Calculated properties

amorphous Ga2O3, O atom (bonded to 3 Ga; 3.60 Å from the defect) at an O vacancy (charge +2; the missing O was bonded to 3 Ga; nearest metals Ga at 2.1 Å, Ga at 2.1 Å, Ga at 2.2 Å, Ga at 3.1 Å and Ga at 3.1 Å); r2SCAN (remark: not checked against measurements; a learned potential made the glass; without the cell's charged background, about 0.2 eV higher per unit of positive charge; with the core hole its sign may differ); O 1s BE shift (initial state only) vs. mean O BE of the defect-free film -0.30 eV; initial-state ΔBE(O 1s) vs. the same atom without the defect 0.11 eV
amorphous In-Ga-Zn oxide (In:Ga:Zn = 2:1:1), O atom (bonded to 4 In; 3.83 Å from the defect) at interstitial H (charge -1; as H on metal; nearest metals In at 1.8 Å, In at 2.1 Å, In at 2.8 Å, Ga at 3.1 Å and In at 3.2 Å); r2SCAN (remark: not checked against measurements; a learned potential made the glass; usually not the lowest form at this charge; without the cell's charged background, about 0.2 eV higher per unit of positive charge; with the core hole its sign may differ); O 1s BE shift (initial state only) vs. mean O BE of the defect-free film 0.01 eV; initial-state ΔBE(O 1s) vs. the same atom without the defect 0.20 eV
amorphous ternary oxide containing indium and gallium in a mole ratio of 2 to 1, O atom (bonded to 3 In and 1 Ga; 3.93 Å from the defect) at an O vacancy (charge 0; the missing O was bonded to 3 In; nearest metals In at 1.7 Å, In at 2.0 Å, In at 2.2 Å, In at 3.2 Å and In at 3.3 Å); r2SCAN (remark: not checked against measurements; a learned potential made the glass; with the core hole its sign may differ); O 1s BE shift (initial state only) vs. mean O BE of the defect-free film 0.29 eV; initial-state ΔBE(O 1s) vs. the same atom without the defect -0.19 eV
amorphous ternary oxide containing gallium and zinc in a mole ratio of 5 to 1, O atom (neighbours Ga at 1.88 Å (which has 5 O), Ga at 1.88 Å (5 O), Ga at 1.93 Å (5 O); 3.79 Å from the defect) at interstitial H (charge -1; as H on metal; nearest metals Ga at 1.6 Å, Ga at 2.1 Å, Ga at 2.5 Å, Ga at 3.0 Å and Ga at 3.7 Å); r2SCAN (remark: not checked against measurements; a learned potential made the glass; usually not the lowest form at this charge; includes a lasting rearrangement of the glass; without the cell's charged background, about 0.2 eV higher per unit of positive charge; with the core hole its sign may differ); O 1s BE shift (initial state only) vs. mean O BE of the defect-free film -0.91 eV; initial-state ΔBE(O 1s) vs. the same atom without the defect -0.46 eV
amorphous multicomponent oxide with In, Ga and Zn cations in a mole ratio of 2:3:1, O atom (bonded to 1 In and 3 Ga; 3.67 Å from the defect) at an O vacancy with one H 3.0 Å away (charge -1; as H on metal; the missing O was bonded to 2 Ga and 1 Zn; the metals nearest to the vacant site are Zn at 1.8 Å, In at 2.0 Å, In at 2.5 Å, Ga at 3.3 Å and Ga at 3.5 Å); r2SCAN (remark: not checked against measurements; a learned potential made the glass; metals trap two of the electrons, and in HSE06 such forms are almost never as stable as charge +1; includes a lasting rearrangement of the glass; without the cell's charged background, about 0.2 eV higher per unit of positive charge; with the core hole its sign may differ); O 1s BE shift (initial state only) vs. mean O BE of the defect-free film 0.65 eV; initial-state ΔBE(O 1s) vs. the same atom without the defect 0.20 eV
amorphous multicomponent oxide with In, Ga and Zn cations in a mole ratio of 1:4:1, O atom (bonded to 3 Ga; 3.49 Å from the defect) at an O vacancy (charge +2; the missing O was bonded to 3 Ga; nearest metals Ga at 2.4 Å, Ga at 2.7 Å, Ga at 2.9 Å, Ga at 3.3 Å and Ga at 3.5 Å); r2SCAN (remark: not checked against measurements; a learned potential made the glass; without the cell's charged background, about 0.2 eV higher per unit of positive charge; with the core hole its sign may differ); O 1s BE shift (initial state only) vs. mean O BE of the defect-free film -0.18 eV; initial-state ΔBE(O 1s) vs. the same atom without the defect -0.07 eV
amorphous ternary oxide containing indium and gallium in a mole ratio of 3 to 1, O atom (bonded to 4 In; to 3 In without the defect; 3.99 Å from the defect) at interstitial H (charge -1; as a hydroxyl; nearest metals In at 2.5 Å, In at 2.6 Å, In at 2.8 Å, In at 3.0 Å and In at 3.3 Å); r2SCAN (remark: not checked against measurements; a learned potential made the glass; it may ionize in a larger cell; metals trap two of the electrons, and in HSE06 such forms are almost never as stable as charge +1; without the cell's charged background, about 0.2 eV higher per unit of positive charge; with the core hole its sign may differ); O 1s BE shift (initial state only) vs. mean O BE of the defect-free film -0.28 eV; initial-state ΔBE(O 1s) vs. the same atom without the defect -0.12 eV
amorphous InGaZnO4, O atom (bonded to 1 Ga and 2 Zn; 1.65 Å from the defect) at interstitial H (charge +1; as a hydroxyl; nearest metals Zn at 2.6 Å, In at 2.6 Å, Ga at 2.6 Å, In at 2.7 Å and Zn at 2.8 Å); r2SCAN (remark: not checked against measurements; a learned potential made the glass; includes a lasting rearrangement of the glass; without the cell's charged background, about 0.2 eV higher per unit of positive charge; with the core hole its sign may differ); O 1s BE shift (initial state only) vs. mean O BE of the defect-free film -0.42 eV; initial-state ΔBE(O 1s) vs. the same atom without the defect -0.08 eV
amorphous In-Ga oxide (In:Ga = 1:2), O atom (bonded to 2 In and 1 Ga; 3.18 Å from the defect) at an O vacancy holding two H (charge +2; as one H on metal and a hydroxyl; the missing O was bonded to 2 Ga; nearest metals Ga at 1.8 Å, Ga at 2.0 Å, Ga at 2.7 Å, In at 3.3 Å and In at 3.5 Å); r2SCAN (remark: not checked against measurements; a learned potential made the glass; without the cell's charged background, about 0.2 eV higher per unit of positive charge; with the core hole its sign may differ); O 1s BE shift (initial state only) vs. mean O BE of the defect-free film -0.20 eV; initial-state ΔBE(O 1s) vs. the same atom without the defect -0.02 eV
amorphous ternary oxide containing gallium and zinc in a mole ratio of 1 to 5, O atom (bonded to 4 Zn; 2.55 Å from the defect) at an O vacancy with one H 2.6 Å away (charge -1; as H on metal; the missing O was bonded to 1 Ga and 2 Zn; the metals nearest to the vacant site are Zn at 1.4 Å, Zn at 1.5 Å, Zn at 1.8 Å, Ga at 2.5 Å and Zn at 2.9 Å); r2SCAN (remark: not checked against measurements; a learned potential made the glass; it may ionize in a larger cell; metals trap two of the electrons, and in HSE06 such forms are almost never as stable as charge +1; without the cell's charged background, about 0.2 eV higher per unit of positive charge; with the core hole its sign may differ); O 1s BE shift (initial state only) vs. mean O BE of the defect-free film -0.37 eV; initial-state ΔBE(O 1s) vs. the same atom without the defect -0.35 eV
amorphous In-Zn oxide (In:Zn = 1:5), O atom (bonded to 4 Zn; to 3 Zn without the defect; 3.35 Å from the defect) at an O vacancy holding one H (charge -1; as H on metal; the missing O was bonded to 1 In and 3 Zn; nearest metals Zn at 1.7 Å, Zn at 1.9 Å, In at 2.1 Å, Zn at 2.6 Å and Zn at 2.9 Å); r2SCAN (remark: not checked against measurements; a learned potential made the glass; it may ionize in a larger cell; metals trap two of the electrons, and in HSE06 such forms are almost never as stable as charge +1; without the cell's charged background, about 0.2 eV higher per unit of positive charge; with the core hole its sign may differ); O 1s BE shift (initial state only) vs. mean O BE of the defect-free film -0.18 eV; initial-state ΔBE(O 1s) vs. the same atom without the defect 0.50 eV
amorphous In-Zn oxide (In:Zn = 1:2), O atom (bonded to 2 In and 2 Zn; 3.74 Å from the defect) at an O vacancy holding two H (charge +2; as one H on metal and a hydroxyl; the missing O was bonded to 2 In and 1 Zn; nearest metals Zn at 1.9 Å, In at 2.0 Å, In at 2.0 Å, In at 3.2 Å and Zn at 3.9 Å); r2SCAN (remark: not checked against measurements; a learned potential made the glass; without the cell's charged background, about 0.2 eV higher per unit of positive charge; with the core hole its sign may differ); O 1s BE shift (initial state only) vs. mean O BE of the defect-free film 0.31 eV; initial-state ΔBE(O 1s) vs. the same atom without the defect -0.02 eV
amorphous multicomponent oxide with In, Ga and Zn cations in a mole ratio of 2:1:3, O atom (bonded to 1 Ga and 2 Zn; 2.85 Å from the defect) at an O vacancy (charge 0; the missing O was bonded to 1 In, 1 Ga and 1 Zn; nearest metals Ga at 1.7 Å, Zn at 1.7 Å, In at 2.2 Å, In at 3.0 Å and Zn at 3.3 Å); r2SCAN (remark: not checked against measurements; a learned potential made the glass; with the core hole its sign may differ); O 1s BE shift (initial state only) vs. mean O BE of the defect-free film -0.12 eV; initial-state ΔBE(O 1s) vs. the same atom without the defect -0.02 eV
amorphous multicomponent oxide with In, Ga and Zn cations in a mole ratio of 3:2:1, O atom (bonded to 3 In and 1 Ga; to 2 In and 1 Ga without the defect; 3.96 Å from the defect) at interstitial H (charge -1; as a hydroxyl; nearest metals Ga at 2.3 Å, Ga at 2.5 Å, In at 2.6 Å, In at 3.1 Å and In at 3.2 Å); r2SCAN (remark: not checked against measurements; a learned potential made the glass; metals trap two of the electrons, and in HSE06 such forms are almost never as stable as charge +1; includes a lasting rearrangement of the glass; without the cell's charged background, about 0.2 eV higher per unit of positive charge; with the core hole its sign may differ); O 1s BE shift (initial state only) vs. mean O BE of the defect-free film -0.11 eV; initial-state ΔBE(O 1s) vs. the same atom without the defect 0.53 eV
amorphous ternary oxide containing indium and gallium in a mole ratio of 1 to 5, O atom (bonded to 1 In and 2 Ga; 2.08 Å from the defect) at an O vacancy (charge +2; the missing O was bonded to 3 Ga; nearest metals Ga at 1.9 Å, Ga at 1.9 Å, Ga at 2.0 Å, Ga at 3.5 Å and Ga at 3.6 Å); r2SCAN (remark: not checked against measurements; a learned potential made the glass; without the cell's charged background, about 0.2 eV higher per unit of positive charge; with the core hole its sign may differ); O 1s BE shift (initial state only) vs. mean O BE of the defect-free film -0.34 eV; initial-state ΔBE(O 1s) vs. the same atom without the defect -0.22 eV
amorphous multicomponent oxide with In, Ga and Zn cations in a mole ratio of 1:3:6, O atom (of a hydroxyl; neighbours Ga at 1.93 Å (which has 4 O), Ga at 1.98 Å (4 O); H at 0.975 Å; 0.98 Å from the defect) at interstitial H (charge +1; as a hydroxyl; nearest metals Ga at 2.4 Å, Ga at 2.5 Å, Zn at 2.8 Å, In at 3.4 Å and Zn at 3.5 Å); r2SCAN (remark: not checked against measurements; a learned potential made the glass; without the cell's charged background, about 0.2 eV higher per unit of positive charge; with the core hole its sign may differ); O 1s BE shift (initial state only) vs. mean O BE of the defect-free film 1.71 eV; initial-state ΔBE(O 1s) vs. the same atom without the defect 1.97 eV
amorphous In2O3, O atom (bonded to 4 In; 2.56 Å from the defect) at an O vacancy with one H 2.8 Å away (charge -1; as H on metal; the missing O was bonded to 4 In; the metals nearest to the vacant site are In at 1.8 Å, In at 2.1 Å, In at 2.1 Å, In at 2.6 Å and In at 3.7 Å); r2SCAN (remark: not checked against measurements; a learned potential made the glass; it may ionize in a larger cell; metals trap two of the electrons, and in HSE06 such forms are almost never as stable as charge +1; without the cell's charged background, about 0.2 eV higher per unit of positive charge; with the core hole its sign may differ); O 1s BE shift (initial state only) vs. mean O BE of the defect-free film -0.12 eV; initial-state ΔBE(O 1s) vs. the same atom without the defect -0.20 eV
amorphous ternary oxide containing indium and zinc in a mole ratio of 1 to 1, O atom (bonded to 3 In; 3.30 Å from the defect) at an O vacancy with one H 2.0 Å away (charge -1; as H on metal; the missing O was bonded to 3 In and 1 Zn; the metals nearest to the vacant site are Zn at 1.5 Å, In at 2.0 Å, In at 2.3 Å, In at 2.8 Å and In at 3.0 Å); r2SCAN (remark: not checked against measurements; a learned potential made the glass; it may ionize in a larger cell; metals trap two of the electrons, and in HSE06 such forms are almost never as stable as charge +1; without the cell's charged background, about 0.2 eV higher per unit of positive charge; with the core hole its sign may differ); O 1s BE shift (initial state only) vs. mean O BE of the defect-free film -0.23 eV; initial-state ΔBE(O 1s) vs. the same atom without the defect -0.12 eV
amorphous In-Ga-Zn oxide (In:Ga:Zn = 1:2:1), O atom (bonded to 2 In, 1 Ga and 1 Zn; 2.95 Å from the defect) at an O vacancy holding two H (charge +2; as one H on metal and a hydroxyl; the missing O was bonded to 1 In, 1 Ga and 1 Zn; nearest metals Zn at 1.9 Å, Ga at 2.1 Å, In at 2.9 Å, Ga at 3.3 Å and Ga at 3.3 Å); r2SCAN (remark: not checked against measurements; a learned potential made the glass; without the cell's charged background, about 0.2 eV higher per unit of positive charge; with the core hole its sign may differ); O 1s BE shift (initial state only) vs. mean O BE of the defect-free film -0.20 eV; initial-state ΔBE(O 1s) vs. the same atom without the defect -0.08 eV
amorphous multicomponent oxide with In, Ga and Zn cations in a mole ratio of 2:1:2, O atom (bonded to 2 In and 1 Zn; 2.52 Å from the defect) at an O vacancy holding one H (charge -1; as H on metal; the missing O was bonded to 3 In and 1 Ga; nearest metals Ga at 1.8 Å, In at 2.2 Å, In at 2.4 Å, In at 2.5 Å and Ga at 3.4 Å); r2SCAN (remark: not checked against measurements; a learned potential made the glass; it may ionize in a larger cell; metals trap two of the electrons, and in HSE06 such forms are almost never as stable as charge +1; without the cell's charged background, about 0.2 eV higher per unit of positive charge; with the core hole its sign may differ); O 1s BE shift (initial state only) vs. mean O BE of the defect-free film -0.94 eV; initial-state ΔBE(O 1s) vs. the same atom without the defect -0.30 eV
amorphous In-Ga-Zn oxide (In:Ga:Zn = 3:1:1), O atom (bonded to 1 In, 1 Ga and 2 Zn; 2.59 Å from the defect) at interstitial H (charge +1; as a hydroxyl; nearest metals Zn at 2.2 Å, In at 2.4 Å, In at 2.6 Å, Ga at 2.6 Å and In at 2.9 Å); r2SCAN (remark: not checked against measurements; a learned potential made the glass; without the cell's charged background, about 0.2 eV higher per unit of positive charge; with the core hole its sign may differ); O 1s BE shift (initial state only) vs. mean O BE of the defect-free film 0.31 eV; initial-state ΔBE(O 1s) vs. the same atom without the defect 0.25 eV
amorphous multicomponent oxide with In, Ga and Zn cations in a mole ratio of 5:1:3, O atom (bonded to 2 In and 2 Zn; 3.74 Å from the defect) at an O vacancy with one H 3.8 Å away (charge -1; as H on metal; the missing O was bonded to 1 Ga and 2 Zn; the metals nearest to the vacant site are In at 1.6 Å, In at 1.8 Å, Zn at 1.9 Å, Zn at 3.5 Å and In at 3.6 Å); r2SCAN (remark: not checked against measurements; a learned potential made the glass; it may ionize in a larger cell; metals trap two of the electrons, and in HSE06 such forms are almost never as stable as charge +1; without the cell's charged background, about 0.2 eV higher per unit of positive charge; with the core hole its sign may differ); O 1s BE shift (initial state only) vs. mean O BE of the defect-free film -0.06 eV; initial-state ΔBE(O 1s) vs. the same atom without the defect -0.32 eV
amorphous ternary oxide containing indium and zinc in a mole ratio of 5 to 1, O atom (neighbours Zn at 1.93 Å (which has 4 O), In at 2.07 Å (6 O), In at 2.10 Å (5 O)), defect-free, quenched sample 6; r2SCAN (remark: not checked against measurements; a learned potential made the glass); O 1s BE shift (initial state only) vs. mean O BE of the defect-free film -0.28 eV
amorphous Ga-Zn oxide (Ga:Zn = 2:1), O atom (bonded to 1 Ga and 2 Zn; 3.40 Å from the defect) at an O vacancy with one H 2.6 Å away (charge -1; as H on metal; the missing O was bonded to 3 Ga; the metals nearest to the vacant site are Ga at 1.4 Å, Ga at 1.6 Å, Ga at 2.2 Å, Ga at 3.4 Å and Zn at 3.4 Å); r2SCAN (remark: not checked against measurements; a learned potential made the glass; metals trap two of the electrons; without the cell's charged background, about 0.2 eV higher per unit of positive charge; with the core hole its sign may differ); O 1s BE shift (initial state only) vs. mean O BE of the defect-free film -0.77 eV; initial-state ΔBE(O 1s) vs. the same atom without the defect -0.17 eV